formula	symmetry	case	method	remark	result
dititanium carbide	No. 164	(112̄0) surface plane, film 9.1 angstroms in thickness	DFT-r2SCAN	-	N(E) within ~0.2 eV of E_F 0.855 states/eV per atom
Y₆AsSe₅	No. 12	(010) surface plane, film 6.0 angstroms in thickness	DFT-r2SCAN	doubtful	N(E) within ~0.2 eV of E_F 0.512 states/eV per atom
Zr₂Rh₂In	No. 127	-	DFT-PBEsol	-	N(E) within ~0.2 eV of E_F 0.644 states/eV per atom; G_VRH 54.81 GPa; modulus of elasticity (Hill average) 147.2 GPa; C11 216.1 GPa; C12 127.8 GPa; C13 127.4 GPa
Cu3Au-type PtCu₃	-	(111) surface plane, film 10.6 angstroms in thickness	DFT-PBEsol	-	N(E) within ~0.2 eV of E_F 0.429 states/eV per atom
Pt₅Ag₄	No. 139	(110) surface plane, film 12.0 angstroms in thickness	HISS	-	N(E) within ~0.2 eV of E_F 0.461 states/eV per atom
MgIr₄	No. 87	-	DFT (LDA)	-	N(E) within ~0.2 eV of E_F 0.682 states/eV per atom
SrNiCu₂	No. 160	(112̄0) surface plane, film 10.3 angstroms in thickness	rVV10	-	N(E) within ~0.2 eV of E_F 0.540 states/eV per atom
nickel monoaluminide	No. 156	(112̄0) surface plane, film 5.4 angstroms in thickness	DFT-r2SCAN	-	N(E) within ~0.2 eV of E_F 0.775 states/eV per atom
MgNi₂Cu₃	No. 166	(0001) surface plane, film 18.8 angstroms in thickness	BLYP	doubtful	N(E) within ~0.2 eV of E_F 0.678 states/eV per atom
MgSc₄Ag₅	No. 123	-	HSEsol	-	N(E) within ~0.2 eV of E_F 0.568 states/eV per atom
CuSnSb	No. 156	(112̄0) surface plane, film 6.1 angstroms in thickness	DFT-HSE06	doubtful	N(E) within ~0.2 eV of E_F 0.270 states/eV per atom
BaCaPt	No. 129	(100) surface plane, film 9.4 angstroms in thickness	DFT-r2SCAN	-	N(E) within ~0.2 eV of E_F 0.491 states/eV per atom
Fe₂CoNi₃	No. 164	(101̄0) surface plane, film 4.3 angstroms in thickness	DFT-r2SCAN	-	N(E) within ~0.2 eV of E_F 1.051 states/eV per atom; electron spin polarization in an energy window around E_F -71.61 %; max. atomic spin moment m_s 3.055 Bohr magnetons
Zr₃Se	No. 82	(100) surface plane, film 11.0 angstroms in thickness	DFT (LDA)	-	N(E) within ~0.2 eV of E_F 1.127 states/eV per atom
B11 TiAg	No. 129	(101) surface plane, film 13.5 angstroms in thickness	DFT-PBEsol	doubtful	N(E) within ~0.2 eV of E_F 0.784 states/eV per atom
MgHf₂Ni₂	No. 127	(100) surface plane, film 7.2 angstroms in thickness	DFT-r2SCAN	-	N(E) within ~0.2 eV of E_F 0.758 states/eV per atom
Ca₃Zn	No. 62	(100) surface plane, film 11.8 angstroms in thickness	DFT-HSE06	-	N(E) within ~0.2 eV of E_F 0.823 states/eV per atom
Sc2CoAl4Ge2	I4/mmm	(100) surface, 4.0 Å film	HISS	-	N(E) within ~0.2 eV of E_F 0.558 states/eV per atom
Nb4CrN5	I4/m	(100) surface, 13.7 Å film	DFT-PBEsol	-	N(E) within ~0.2 eV of E_F 0.456 states/eV per atom; electron spin polarization in an energy window around E_F 5.48 %; max. atomic spin moment m_s 1.476 Bohr magnetons
Sr₃Au₄Cu₂	No. 12	(001) surface plane, film 8.4 angstroms in thickness	DFT-r2SCAN	doubtful	N(E) within ~0.2 eV of E_F 0.348 states/eV per atom
Nb₈Au	No. 139	-	DFT-r2SCAN	-	N(E) within ~0.2 eV of E_F 0.839 states/eV per atom
CuAl₁₁	No. 12	(100) surface plane, film 7.2 angstroms in thickness	DFT-r2SCAN	-	N(E) within ~0.2 eV of E_F 0.406 states/eV per atom
Ba2In2Bi2P	C2/m	(010) surface, 4.3 Å film	DFT-r2SCAN	-	N(E) within ~0.2 eV of E_F 0.561 states/eV per atom
SrLa₄Ag₅	No. 123	-	HISS	-	N(E) within ~0.2 eV of E_F 0.615 states/eV per atom